DFT results

We ran HSE06 on CaLi2Ga (Fm-3m) and found that its minimum optical phonon frequency ω_min at the Γ point (imaginary modes negative) is 130.6 cm^-1. We ran MACE-MPA-0 (machine-learned potential) on BaCa3Te4 (Cmmm) and found that its minimum optical phonon frequency ω_min at the Γ point (imaginary modes negative) is 50.34 cm^-1. We ran PET-OMat-S (machine-learned potential) on PbGe2SeTe2 (I4/mmm) and found that its minimum optical phonon frequency ω_min at the Γ point (imaginary modes negative) is -95.62 cm^-1. We ran PET-MAD-S 1.6 (machine-learned potential) on Zr3Hf5Si8 (Pm) and found that its minimum optical phonon frequency ω_min at the Γ point (imaginary modes negative) is 88.56 cm^-1. When Co6Ag (C2/m) is calculated with MACE-MPA-0 (machine-learned potential), the minimum optical phonon frequency ω_min at the Γ point (imaginary modes negative) is 96.40 cm^-1. When Mg4La4Li3CdIn4 (P-43m) is calculated with PET-OMat-S (machine-learned potential), the minimum optical phonon frequency ω_min at the Γ point (imaginary modes negative) is 38.18 cm^-1. We ran SevenNet-0 (machine-learned potential) on Li3NiO2 (P42/mnm) and found that its minimum optical phonon frequency ω_min at the Γ point (imaginary modes negative) is -189.6 cm^-1. We ran MACE-MPA-0 (machine-learned potential) on Ba3V2O6 (I4/mmm) and found that its minimum optical phonon frequency ω_min at the Γ point (imaginary modes negative) is 59.62 cm^-1. We ran MEAM (force field) on CoNi4 (I4/m) and found that its minimum optical phonon frequency ω_min at the Γ point (imaginary modes negative) is 212.0 cm^-1. We ran PBEsol on Sn3As4 (P-43m) (P = 2 GPa) and found that its minimum optical phonon frequency ω_min at the Γ point (imaginary modes negative) is 52.47 cm^-1. When WMn2Zn (P4/mmm) is calculated with PET-OMat-S (machine-learned potential), the minimum optical phonon frequency ω_min at the Γ point (imaginary modes negative) is 128.0 cm^-1. We ran SevenNet-l3i5 (machine-learned potential) on NaSnTe2 (I4/mcm) and found that its minimum optical phonon frequency ω_min at the Γ point (imaginary modes negative) is -44.85 cm^-1. When Zr2CoNiSi2 (R-3m) is calculated with PBEsol, the minimum optical phonon frequency ω_min at the Γ point (imaginary modes negative) is 110.1 cm^-1. When TaW2Ti4Cu2 (C2/m) is calculated with EAM (force field) (remark: doubtful: it relaxed to a cell whose proportions differ from the given one's by over 8%), the minimum optical phonon frequency ω_min at the Γ point (imaginary modes negative) is 95.51 cm^-1. We ran r²SCAN on Ca2Pb4Se3S3 (P2/m) and found that its minimum optical phonon frequency ω_min at the Γ point (imaginary modes negative) is 18.88 cm^-1, its average high-frequency dielectric constant is 9.029 and its polarization-averaged long-wavelength refractive index is 3.005. When BaPdLiGa (R3m) is calculated with PBEsol, the minimum optical phonon frequency ω_min at the Γ point (imaginary modes negative) is 45.30 cm^-1. When NiGe2SeTe2 (I4/mmm) is calculated with PET-OMat-S (machine-learned potential) (remark: not the ground state), the minimum optical phonon frequency ω_min at the Γ point (imaginary modes negative) is -104.1 cm^-1. When Ce2GaAl4Si (Amm2) is calculated with PBEsol, the minimum optical phonon frequency ω_min at the Γ point (imaginary modes negative) is 107.3 cm^-1. When Cd3SnSSe3 (Cm) is calculated with MACE-MPA-0 (machine-learned potential), the minimum optical phonon frequency ω_min at the Γ point (imaginary modes negative) is 50.08 cm^-1. We ran PBEsol on HfCoGe2 (P4/nmm) and found that its minimum optical phonon frequency ω_min at the Γ point (imaginary modes negative) is 97.14 cm^-1. We ran PET-OMat-S (machine-learned potential) on MgNb2Pt4Zn (R-3m) and found that its minimum optical phonon frequency ω_min at the Γ point (imaginary modes negative) is -31.12 cm^-1. We ran MACE-MPA-0 (machine-learned potential) on NbNi5Pd3 (Imm2) and found that its minimum optical phonon frequency ω_min at the Γ point (imaginary modes negative) is 114.1 cm^-1. We ran PET-OMat-S (machine-learned potential) on Nb3W4Mo (P4/mmm) and found that its minimum optical phonon frequency ω_min at the Γ point (imaginary modes negative) is 59.48 cm^-1. We ran r²SCAN on CaAuZn3 (I4mm) and found that its minimum optical phonon frequency ω_min at the Γ point (imaginary modes negative) is 70.69 cm^-1. We ran PBEsol on Ni9ZnSb2 (P4/mmm) and found that its minimum optical phonon frequency ω_min at the Γ point (imaginary modes negative) is 90.60 cm^-1. When H5AsCl2 (Imm2) is calculated with HSE06+D3(BJ), the minimum optical phonon frequency ω_min at the Γ point (imaginary modes negative) is 33.27 cm^-1. We ran PET-OMat-S (machine-learned potential) on ScMnFe2C (P4/mmm) and found that its minimum optical phonon frequency ω_min at the Γ point (imaginary modes negative) is 141.3 cm^-1. We ran HSE06 on LaCoAl6 (P4/mmm) and found that its minimum optical phonon frequency ω_min at the Γ point (imaginary modes negative) is 88.67 cm^-1. When Ga5N2P2Sb (R3m) is calculated with SevenNet-0 (machine-learned potential), the minimum optical phonon frequency ω_min at the Γ point (imaginary modes negative) is 27.31 cm^-1. When KRuO3 (P21/m) is calculated with SevenNet-0 (machine-learned potential), the minimum optical phonon frequency ω_min at the Γ point (imaginary modes negative) is 50.31 cm^-1. When MoRuCoAl (Pmmm) is calculated with PET-OMat-S (machine-learned potential), the minimum optical phonon frequency ω_min at the Γ point (imaginary modes negative) is 82.79 cm^-1. We ran PET-OMat-S (machine-learned potential) on Mg2Cd3S4Se (I-4m2) and found that its minimum optical phonon frequency ω_min at the Γ point (imaginary modes negative) is 44.26 cm^-1.